Calculated properties

the aqueous cleavage of the In-O bond of In(OH)2(H2O)-OGa(OH)2(H2O) (a cluster model of an oxide of In, Ga, Zn or Sn, such as IGZO or ITO) by HF2⁻, 3 further explicit waters, etchant at 1 mol/L, a path on which the metal first binds the new group / ωB97M-V/C-PCM//B3LYP-D4 (remark: this method missed its lab check; the metal has fewer neighbors than in many solids, so may react far more easily than its film; the metal may hold too few waters; ωB97M-V's barriers on metals are below measured ones; forms with a further bridge, which can be much lower, were left out) / Gibbs energy of activation at 25 °C taken as the largest increase from the reactants or any preceding minimum 52.4 kJ/mol / base-10 logarithm of the per-bond Eyring rate in s⁻¹ at 25 °C and an etchant concentration of 1 mol L⁻¹ 3.6
CH3OH(ads) → CH2OH(ads) + H(ads) on the Ir(211) surface / rev-vdW-DF2 (remark: this method missed its lab check) / activation energy (Ea) relative to the adsorbed reactant state 0.46 eV / energy of the activated complex relative to the reactant in the gas phase -0.46 eV
alpha-quartz silicon dioxide, defect pair of a boron atom occupying a silicon lattice site and an aluminum atom occupying a silicon lattice site, charge -1, spin 1/2, about C1 symmetry, nucleus: O with 1 Si at 1.57 Å and 1 Al at 1.70 Å, 2.84 Å from the atom with the most spin / hybrid DFT (HSE06) (remark: HSE06, which gave the structure, may spread the hole too far) / ¹⁷O Fermi contact term -1.47 MHz / uniaxial hyperfine constant b of the oxygen-17 nucleus (A∥ = a + 2b) -4.80 MHz / CQ(¹⁷O) -3.74 MHz / EFG asymmetry (Vxx − Vyy)/Vzz 0.41 / Voronoi atomic spin population ρ 0.025 electrons / site-projected net spin of p character (PAW sphere) 0.023 electrons
interstitial Mg in amorphous InGaZnO4, Fermi level in the centre of the gap / DFT (r2SCAN) (remark: not checked against measurements; a learned potential made the glass) / most stable charge state 2 e
dissociation of an isolated MoCl5(AsH3) molecule into MoCl4(AsH3) and Cl⁻ upon capture of a free electron / ωB97M-V//ωB97X-D3(BJ) (remark: not checked against measurements) / thermochemical threshold Eth(0 K) -1.97 eV
beta-gallia [#12], tantalum atom occupying a gallium lattice site, octahedral Ga site, +2 charge state / DFT-PBEsol / separation between the tantalum atom and each of its 2 nearest oxygen atoms 1.93 Å / radial force constant kr between Ta and each of its 2 nearest O neighbours 15.1 eV/Å² / separation between tantalum and its 3rd closest neighbouring oxygen atom 1.96 Å / spring constant for stretching between tantalum and the 3rd closest oxygen atom 11.4 eV/Å² / interatomic distance r(Ta–O) to the 4th closest O atom 2.03 Å / Ta–O stretching force constant for the 4th nearest O atom 7.7 eV/Å²
beta-trisilicon tetranitride, rhodium in an interstitial position, defect charge of -1 / DFT (r2SCAN) / N Bader charge (mean of 2 atoms, 3.0 Å from defect centre) -2.32 e / Si Bader charge (mean of 2 atoms, 3.0 Å from defect centre) 3.07 e / net Bader charge of one silicon atom located 3.1 Å from the centre of the defect 3.08 e / Si Bader charge (mean of 2 atoms, 3.9 Å from defect centre) 3.08 e / net Bader charge of one nitrogen atom located 4.2 Å from the centre of the defect -2.30 e
O-covered Mo(110) (0.50 ML, threefold sites, 2×1), Ga atom (in C4H10Ga; bonded to 2 C, and to 2 O of the surface) of reacted GaEt3 (split into C4H10Ga (on O) and C2H5 (on Mo)), adsorbate coverage of 0.89 per nm² / r2SCAN+rVV10 (remark: other products may be lower) / d_Ga-C 1.96 Å / closest Ga–O contact distance to the surface 2.02 Å / distance from Ga to the farthest surface O atom bonded to it 2.03 Å / height h above the top non-H atom of the adsorbate-free slab 1.7 Å
initially clean rutile SnO2(110) with 0.8 adsorbed HCl molecules per nm², surface unit cell of 1.29 nm² / r2SCAN+rVV10 (remark: from a provisional projection; sensitive to the slab's thickness) / mean H-O ICOHP for added H bonded to 1 O -9.07 eV / average H–O ICOBI of added H atoms coordinated to 1 O 0.75
the reaction SiH2Cl2* → SiHCl2* + H* on Ni/Si-terminated NiSi(111) / r2SCAN+rVV10//rev-vdW-DF2 (remark: not checked against measurements) / surface reaction energy ΔE, each adsorbate in its own cell -1.47 eV
the aqueous cleavage of the Ge-O bond of Ge(OH)F2-OGe(OH)3 (a cluster model of GeO2) by HCl, 3 further explicit waters, etchant at 1 mol/L, its parts already together, associative path / LC-ωPBE-D3(BJ)/SMD//B3LYP-D4 (remark: this method missed its lab check; the change with temperature is unreliable) / log10 k (Eyring, per bond, k in s⁻¹, 80 °C, 1 M preassociated etchant) 8.5
wurtzite AlN co-doped with Mg (16.7% of cation sites) and Hf (16.7% of cation sites), (0001) thin film under -1% biaxial strain, one quasirandom Al32Mg8Hf8N48 supercell / DFT-PBEsol (remark: the same calculation in r2SCAN+rVV10 missed its lab check) / kt² 14.9 %